Relaxed structures from a DFT study of B on Ga's site at the Ga core of the perfect 60° dislocation in GaAs (F-43m)

They can include metastable forms and reference structures, such as a clean host or a free molecule. Learned potentials proposed many of the starting structures, and made any amorphous part.

The defect in the dipole's cell (As288BGa287, charge +2), relaxed in r2SCAN:
576
Lattice="18.9511 -19.7375 -0.8986 22.6495 19.7375 0.508 0 0 16.0337" pbc="T T T"
As 24.872 -0.369 -0.248
As 23.041 -3.677 0
Ga 18.342 -2.873 -0.015
Ga 25.353 -2.824 -0.001
Ga 23.198 -6.15 0.132
As 16.099 -3.747 0.077
As 20.633 -16.862 0.213
Ga 23.016 -16.026 0.207
As 23.187 -13.559 0.236
Ga 25.553 -12.765 0.249
As 25.609 -10.273 0.226
Ga 20.937 -9.443 0.219
As 20.888 -6.977 0.156
As 27.962 -6.918 0.199
Ga 16.273 -6.188 0.217
As 30.343 -3.436 0.175
Ga 16.109 -16.036 0.272
As 16.276 -13.58 0.332
Ga 18.581 -12.738 0.267
As 18.63 -10.279 0.267
Ga 27.956 -9.439 0.266
Ga 30.304 -5.994 0.265
Ga 14.073 -9.475 0.385
As 14.015 -7.054 0.388
Ga 11.645 -3.015 0.405
As 11.137 -0.642 0.378
As 11.788 -10.281 0.517
Ga 32.875 -2.742 0.489
Ga 9.475 -6.372 0.621
As 7.162 -7.057 0.729
As 9.471 -3.989 0.748
As 40.414 -0.436 0.668
As 33.492 -0.317 0.733
Ga 35.898 0.441 0.694
As 36.446 2.867 0.846
Ga 5.171 -2.856 0.88
As 29.813 3.25 0.962
Ga 32.109 4 0.97
Ga 34.452 7.055 0.964
As 5.703 -0.44 1.074
Ga 8.128 0.334 1.068
Ga 1.186 0.438 1.05
As 8.818 2.744 1.137
As 32.139 6.38 1.07
As 11.315 6.002 1.248
Ga 27.582 7.022 1.229
Ga 29.813 10.273 1.169
Ga 11.357 3.452 1.264
Ga 13.653 6.921 1.324
As 13.659 9.442 1.272
As 27.535 9.453 1.251
Ga 16.003 10.269 1.347
Ga 25.335 13.582 1.344
Ga 25.52 3.757 1.378
As 18.409 6.151 1.407
As 25.315 6.193 1.363
Ga 20.715 6.981 1.404
As 20.671 9.443 1.378
Ga 22.975 10.279 1.354
As 23.03 12.737 1.383
As 16.065 12.758 1.353
Ga 18.423 13.555 1.396
As 25.506 16.036 1.425
As 14.449 -0.536 1.54
As 16.261 2.836 1.46
As 23.27 2.872 1.485
Ga 18.567 3.686 1.491
As 18.619 16.021 1.46
Ga 20.991 16.862 1.467
As 21.381 -0.428 1.739
As 28.274 -0.341 1.733
Ga 16.683 0.39 1.662
Ga 23.642 0.433 1.718
Ga 30.224 1.011 1.9
As 19.527 -3.707 2.011
Ga 21.808 -2.87 1.973
As 26.617 -3.639 2.05
Ga 14.933 -2.919 2.061
Ga 28.964 -2.757 2.105
Ga 19.523 -16.025 2.225
Ga 22.039 -12.732 2.24
As 22.097 -10.264 2.226
Ga 24.429 -9.448 2.219
As 17.426 -7.007 2.222
As 24.397 -6.968 2.153
Ga 19.708 -6.164 2.15
Ga 26.725 -6.126 2.176
As 17.183 -16.885 2.266
As 19.708 -13.565 2.266
Ga 15.18 -12.727 2.347
As 29.119 -10.319 2.289
Ga 17.488 -9.456 2.274
As 31.478 -6.89 2.301
As 15.201 -10.291 2.376
Ga 12.874 -6.261 2.409
As 12.748 -3.849 2.393
Ga 10.641 -9.519 2.545
Ga 33.854 -6.123 2.451
As 34.01 -3.636 2.505
As 10.616 -7.121 2.601
Ga 36.443 -2.864 2.569
As 36.949 -0.43 2.693
Ga 39.333 0.418 2.681
Ga 32.503 0.771 2.73
Ga 6.076 -6.212 2.756
Ga 8.463 -3.091 2.792
As 6.162 -3.781 2.86
Ga 35.422 3.798 2.851
As 2.262 -0.417 3.05
As 33.118 3.114 2.963
As 35.536 6.217 2.95
As 9.045 -0.724 3.094
Ga 4.641 0.436 3.076
As 5.195 2.863 3.109
Ga 7.648 3.621 3.136
Ga 28.766 3.907 3.134
Ga 31 7.118 3.1
As 7.758 6.112 3.159
As 28.723 6.31 3.244
Ga 10.139 6.889 3.231
As 30.967 9.518 3.154
As 12.672 2.708 3.306
Ga 12.489 10.316 3.254
Ga 26.406 10.279 3.273
As 26.433 12.721 3.327
Ga 13.15 0.242 3.423
As 26.605 2.916 3.419
Ga 14.995 3.637 3.421
As 14.882 6.122 3.352
As 21.887 6.159 3.414
Ga 17.209 6.965 3.397
Ga 24.164 7.007 3.369
As 17.182 9.442 3.361
As 24.116 9.454 3.351
Ga 19.51 10.262 3.381
As 19.573 12.729 3.399
Ga 21.901 13.563 3.395
Ga 24.432 16.886 3.443
As 19.793 2.861 3.513
Ga 22.078 3.704 3.48
As 22.097 16.023 3.463
As 17.907 -0.439 3.712
Ga 20.173 0.413 3.704
Ga 27.057 0.501 3.699
As 24.834 -0.429 3.765
As 23.021 -3.704 4.009
Ga 18.343 -2.873 3.992
Ga 25.331 -2.866 4.011
Ga 23.188 -6.169 4.141
As 16.1 -3.747 4.084
As 20.629 -16.864 4.224
Ga 23.013 -16.027 4.216
As 23.186 -13.56 4.244
As 25.607 -10.274 4.234
Ga 20.931 -9.452 4.227
As 20.879 -6.988 4.164
As 27.96 -6.92 4.206
Ga 16.274 -6.189 4.225
As 30.337 -3.437 4.185
Ga 16.089 -16.038 4.274
As 16.268 -13.583 4.34
Ga 25.552 -12.766 4.257
Ga 18.575 -12.743 4.275
As 18.625 -10.285 4.275
Ga 27.955 -9.44 4.273
Ga 30.301 -5.995 4.272
Ga 14.072 -9.478 4.395
As 14.016 -7.055 4.396
Ga 11.646 -3.011 4.415
As 11.138 -0.638 4.386
As 11.787 -10.286 4.527
Ga 32.86 -2.727 4.493
Ga 9.478 -6.366 4.631
As 7.165 -7.05 4.739
As 40.412 -0.436 4.677
As 33.426 -0.288 4.712
Ga 35.858 0.451 4.691
As 9.473 -3.984 4.758
As 36.417 2.873 4.844
Ga 5.172 -2.858 4.887
Ga 32.124 3.975 5.028
Ga 34.443 7.046 4.976
As 5.704 -0.441 5.082
Ga 8.129 0.334 5.076
Ga 1.185 0.436 5.059
As 8.819 2.744 5.145
As 29.894 3.108 5.149
As 32.13 6.361 5.085
Ga 29.819 10.28 5.18
Ga 11.359 3.453 5.272
As 11.316 6.002 5.256
Ga 13.653 6.922 5.333
Ga 27.569 7.069 5.266
As 13.659 9.443 5.28
As 27.528 9.489 5.276
Ga 25.338 13.576 5.348
Ga 25.459 3.741 5.423
As 18.41 6.15 5.416
As 25.318 6.186 5.368
Ga 20.716 6.978 5.414
As 20.674 9.441 5.385
Ga 16.003 10.27 5.356
Ga 22.978 10.279 5.362
As 23.031 12.736 5.39
As 16.065 12.76 5.361
Ga 18.424 13.556 5.405
As 25.508 16.032 5.431
As 14.45 -0.536 5.548
As 16.266 2.836 5.466
As 23.223 2.858 5.513
Ga 18.574 3.685 5.495
As 18.618 16.023 5.468
Ga 20.991 16.862 5.476
As 21.369 -0.439 5.749
Ga 16.684 0.389 5.67
Ga 23.63 0.418 5.728
As 28.272 -0.367 5.755
As 19.52 -3.713 6.021
Ga 21.802 -2.881 5.983
As 26.606 -3.66 6.061
Ga 14.934 -2.919 6.069
Ga 28.951 -2.777 6.117
Ga 30.254 0.903 6.076
Ga 19.51 -16.027 6.232
Ga 22.035 -12.737 6.248
As 22.092 -10.27 6.235
Ga 24.425 -9.455 6.228
As 17.424 -7.011 6.231
As 24.391 -6.978 6.162
Ga 19.705 -6.17 6.159
Ga 26.719 -6.141 6.187
As 17.163 -16.882 6.273
As 19.702 -13.568 6.273
As 29.119 -10.32 6.297
Ga 17.486 -9.46 6.283
As 31.477 -6.889 6.308
Ga 15.176 -12.73 6.357
As 15.2 -10.295 6.386
Ga 12.875 -6.261 6.417
As 12.748 -3.849 6.401
Ga 33.852 -6.117 6.456
As 34.006 -3.627 6.504
Ga 10.642 -9.519 6.553
As 10.617 -7.121 6.61
Ga 36.44 -2.859 6.574
As 36.931 -0.422 6.687
Ga 39.32 0.42 6.681
Ga 6.077 -6.208 6.766
Ga 8.463 -3.089 6.802
Ga 32.547 0.732 6.806
As 6.162 -3.777 6.87
Ga 35.436 3.789 6.879
As 33.144 3.087 7.011
As 35.533 6.211 6.962
As 9.046 -0.723 7.103
As 2.264 -0.422 7.057
Ga 4.642 0.434 7.084
As 5.197 2.861 7.115
Ga 7.649 3.621 7.143
Ga 30.999 7.117 7.113
Ga 28.769 3.897 7.21
As 7.758 6.111 7.167
Ga 10.139 6.889 7.239
As 30.967 9.517 7.165
As 12.675 2.709 7.315
As 28.723 6.304 7.254
Ga 12.489 10.317 7.262
Ga 26.399 10.299 7.296
As 26.431 12.735 7.343
Ga 13.151 0.242 7.432
As 26.604 2.905 7.433
Ga 15 3.637 7.43
As 14.883 6.121 7.361
As 21.888 6.156 7.424
Ga 17.21 6.963 7.406
Ga 24.167 7.003 7.376
As 17.183 9.442 7.369
As 24.116 9.453 7.361
Ga 19.512 10.26 7.389
As 19.575 12.728 7.406
Ga 21.903 13.563 7.403
As 19.777 2.855 7.53
Ga 22.054 3.699 7.506
As 22.098 16.022 7.47
Ga 24.435 16.879 7.451
As 17.904 -0.443 7.722
Ga 20.17 0.408 7.716
Ga 27.043 0.485 7.71
As 24.822 -0.439 7.775
As 23.016 -3.71 8.018
Ga 18.34 -2.877 8.002
Ga 25.325 -2.876 8.021
As 16.098 -3.75 8.094
As 20.63 -16.865 8.225
Ga 23.014 -16.028 8.22
As 25.607 -10.277 8.243
Ga 20.929 -9.455 8.236
As 20.875 -6.992 8.173
As 27.959 -6.925 8.216
Ga 16.272 -6.192 8.235
Ga 23.185 -6.175 8.15
As 30.337 -3.442 8.194
Ga 16.085 -16.039 8.295
As 23.186 -13.561 8.252
Ga 25.552 -12.768 8.265
Ga 18.573 -12.745 8.284
As 18.622 -10.287 8.285
Ga 27.955 -9.444 8.282
Ga 30.302 -5.999 8.281
As 16.267 -13.585 8.35
Ga 14.071 -9.481 8.404
As 14.014 -7.058 8.405
Ga 11.646 -3.011 8.424
As 11.139 -0.638 8.395
As 11.785 -10.289 8.536
Ga 32.87 -2.742 8.508
Ga 9.478 -6.366 8.64
As 7.165 -7.05 8.748
As 40.407 -0.435 8.676
Ga 35.889 0.445 8.715
As 9.473 -3.985 8.766
As 33.482 -0.316 8.764
Ga 5.172 -2.858 8.898
As 36.413 2.872 8.88
Ga 34.439 7.043 8.987
As 5.704 -0.442 9.091
Ga 8.129 0.334 9.085
Ga 1.182 0.435 9.062
Ga 32.118 3.965 9.057
As 32.127 6.354 9.096
As 8.819 2.744 9.153
As 29.879 3.125 9.248
Ga 29.818 10.28 9.19
Ga 11.359 3.452 9.28
As 11.316 6.002 9.264
Ga 13.653 6.921 9.341
Ga 27.568 7.065 9.274
As 13.659 9.443 9.288
As 27.528 9.486 9.287
Ga 25.465 3.738 9.434
As 18.411 6.15 9.426
As 25.318 6.183 9.376
Ga 20.717 6.977 9.424
As 20.674 9.441 9.395
Ga 16.003 10.271 9.362
Ga 22.978 10.279 9.372
As 23.031 12.736 9.4
As 16.063 12.761 9.365
Ga 18.423 13.557 9.41
Ga 25.339 13.574 9.368
As 25.508 16.03 9.445
As 16.266 2.836 9.481
As 23.227 2.856 9.527
Ga 18.575 3.684 9.515
As 18.618 16.024 9.471
Ga 20.99 16.863 9.481
As 14.449 -0.536 9.558
Ga 16.683 0.389 9.681
Ga 23.632 0.415 9.743
As 21.37 -0.44 9.761
As 28.266 -0.375 9.762
As 19.519 -3.714 10.03
Ga 21.801 -2.882 9.993
As 26.604 -3.665 10.07
Ga 14.934 -2.92 10.079
Ga 28.95 -2.783 10.124
Ga 30.255 0.886 10.059
Ga 19.524 -16.027 10.237
As 22.093 -10.27 10.243
Ga 24.425 -9.456 10.237
As 17.422 -7.013 10.241
As 24.39 -6.98 10.171
Ga 19.703 -6.171 10.169
Ga 26.719 -6.144 10.196
As 17.186 -16.887 10.277
As 19.706 -13.567 10.281
Ga 22.037 -12.736 10.256
As 29.119 -10.32 10.306
Ga 17.483 -9.462 10.293
As 31.478 -6.892 10.317
Ga 15.173 -12.734 10.367
As 15.197 -10.298 10.396
Ga 12.874 -6.263 10.426
As 12.748 -3.85 10.41
Ga 33.854 -6.126 10.466
As 34.014 -3.64 10.518
Ga 10.64 -9.52 10.562
As 10.616 -7.122 10.618
Ga 36.447 -2.866 10.583
As 36.957 -0.433 10.704
Ga 39.337 0.416 10.694
Ga 6.075 -6.212 10.776
Ga 8.462 -3.092 10.811
Ga 32.542 0.724 10.82
As 6.161 -3.781 10.88
Ga 35.399 3.786 10.911
As 35.528 6.208 10.973
As 9.044 -0.725 11.112
As 2.261 -0.417 11.062
Ga 4.64 0.436 11.091
As 5.195 2.862 11.123
As 33.093 3.089 11.067
Ga 30.996 7.117 11.123
Ga 7.648 3.621 11.151
As 7.757 6.112 11.176
Ga 10.139 6.889 11.248
As 30.966 9.517 11.174
As 12.671 2.707 11.324
Ga 28.773 3.906 11.335
As 28.719 6.31 11.27
Ga 12.489 10.315 11.271
Ga 26.408 10.272 11.321
Ga 13.148 0.239 11.441
As 26.605 2.91 11.45
Ga 14.994 3.636 11.439
As 14.881 6.121 11.369
As 21.89 6.156 11.435
Ga 17.209 6.965 11.414
Ga 24.166 7.007 11.381
As 17.181 9.443 11.376
As 24.116 9.454 11.37
Ga 19.509 10.262 11.396
As 19.572 12.73 11.413
As 26.434 12.717 11.359
Ga 21.901 13.564 11.411
As 19.797 2.86 11.548
Ga 22.083 3.701 11.531
As 22.096 16.024 11.477
Ga 24.432 16.885 11.458
As 17.906 -0.44 11.732
Ga 20.172 0.412 11.727
Ga 27.058 0.496 11.724
As 24.835 -0.434 11.787
As 23.02 -3.706 12.027
Ga 18.342 -2.875 12.012
Ga 25.33 -2.871 12.029
As 16.099 -3.749 12.103
As 20.634 -16.863 12.236
Ga 23.016 -16.027 12.231
Ga 20.931 -9.452 12.244
As 20.878 -6.989 12.182
As 27.96 -6.922 12.226
Ga 16.272 -6.191 12.244
Ga 23.187 -6.171 12.159
As 30.341 -3.442 12.201
Ga 16.11 -16.038 12.291
As 23.187 -13.559 12.261
Ga 25.553 -12.766 12.275
Ga 18.578 -12.743 12.291
As 18.626 -10.285 12.292
As 25.608 -10.274 12.252
Ga 27.955 -9.441 12.292
Ga 30.303 -5.998 12.29
As 16.273 -13.583 12.356
Ga 14.069 -9.48 12.414
As 14.013 -7.058 12.414
Ga 11.644 -3.015 12.433
As 11.137 -0.642 12.404
As 11.782 -10.289 12.546
Ga 32.873 -2.749 12.515
Ga 9.475 -6.371 12.648
As 40.417 -0.437 12.691
Ga 35.898 0.437 12.722
As 7.162 -7.057 12.758
As 9.471 -3.989 12.775
As 33.49 -0.327 12.766
Ga 5.17 -2.857 12.905
As 36.449 2.862 12.868
Ga 34.443 7.045 12.997
As 5.702 -0.44 13.098
Ga 8.127 0.334 13.093
Ga 1.188 0.438 13.073
Ga 32.046 3.988 13.118
As 32.127 6.37 13.109
As 8.817 2.744 13.162
Ga 29.813 10.273 13.2
Ga 11.357 3.452 13.289
As 11.315 6.001 13.273
Ga 13.652 6.921 13.349
Ga 27.587 7.012 13.322
As 13.659 9.442 13.297
As 27.538 9.446 13.317
As 18.409 6.151 13.433
As 25.315 6.192 13.382
Ga 20.716 6.981 13.431
As 20.671 9.443 13.402
Ga 16.003 10.268 13.371
Ga 22.975 10.279 13.38
As 23.029 12.737 13.407
As 16.065 12.757 13.376
Ga 18.424 13.554 13.42
Ga 25.335 13.581 13.37
As 25.506 16.035 13.45
As 16.261 2.834 13.486
As 29.745 3.275 13.51
Ga 18.567 3.685 13.518
Ga 25.523 3.757 13.476
As 18.62 16.02 13.483
Ga 20.993 16.862 13.491
As 14.446 -0.541 13.566
As 23.275 2.871 13.559
Ga 16.68 0.387 13.689
As 21.379 -0.43 13.768
As 28.305 -0.35 13.771
Ga 23.64 0.43 13.75
As 19.526 -3.708 14.039
Ga 21.808 -2.871 14.001
As 26.616 -3.647 14.078
Ga 14.929 -2.926 14.087
Ga 28.962 -2.765 14.13
Ga 19.524 -16.025 14.248
Ga 24.428 -9.449 14.246
As 17.427 -7.008 14.249
As 24.395 -6.971 14.18
Ga 19.708 -6.164 14.177
Ga 26.723 -6.131 14.205
Ga 30.235 0.98 14.159
As 17.186 -16.884 14.288
As 19.708 -13.565 14.29
Ga 22.039 -12.733 14.265
As 22.096 -10.265 14.252
As 29.119 -10.32 14.315
Ga 17.489 -9.456 14.3
As 31.478 -6.891 14.327
Ga 15.184 -12.727 14.373
As 15.204 -10.292 14.403
Ga 12.863 -6.275 14.434
As 12.743 -3.86 14.417
Ga 33.855 -6.127 14.476
As 34.015 -3.642 14.528
Ga 10.614 -9.549 14.571
As 10.603 -7.144 14.626
Ga 36.447 -2.867 14.593
As 36.961 -0.433 14.714
Ga 39.34 0.418 14.703
Ga 6.075 -6.209 14.783
Ga 8.462 -3.09 14.818
Ga 32.555 0.724 14.805
As 6.16 -3.778 14.887
Ga 35.464 3.793 14.888
As 33.181 3.078 15.016
As 35.543 6.214 14.977
As 9.044 -0.724 15.12
As 2.263 -0.417 15.074
Ga 4.641 0.436 15.101
As 5.196 2.863 15.133
Ga 30.943 7.055 15.131
Ga 7.648 3.621 15.161
As 7.758 6.112 15.185
As 30.934 9.468 15.181
As 12.67 2.707 15.332
B 28.755 3.952 15.29
As 28.708 6.062 15.287
Ga 10.139 6.889 15.256
Ga 12.489 10.316 15.28
Ga 26.401 10.294 15.313
Ga 13.148 0.24 15.449
As 26.861 3.055 15.44
Ga 14.994 3.636 15.446
As 14.881 6.121 15.378
As 21.887 6.159 15.44
Ga 17.209 6.964 15.422
Ga 24.167 7.007 15.392
As 17.181 9.442 15.386
As 24.115 9.456 15.377
Ga 19.509 10.262 15.406
As 19.573 12.729 15.423
As 26.43 12.732 15.359
Ga 21.901 13.563 15.42
As 19.781 2.859 15.546
Ga 22.06 3.703 15.522
As 22.097 16.023 15.488
Ga 24.432 16.885 15.468
As 17.906 -0.44 15.739
Ga 20.171 0.413 15.732
Ga 27.099 0.578 15.715
